## monoclinic lanthanum vanadate, O vacancy (Vac_O), site 4e at 0.39 0.22 0.12, in the growth that favours it most
r2SCAN with HSE06 band edges results
remark: further charges may be stable
formation energy with Fermi level in mid gap: -0.57 eV